Calculated properties

We ran r2SCAN+rVV10 on orthorhombic SrSi6N8(010) deposited on trigonal SiO2(10-10) and found that its shortest distance across is 1.64 Å.
When Re(0001) on HfN(110) (rock salt structure) is calculated with r2SCAN+rVV10, the work of separation is 4.40 J/m², the work of adhesion (at most twice the metal's surface energy) is 4.40 J/m², the contact angle is 68.1 degrees and the spacing is 2.14 Å.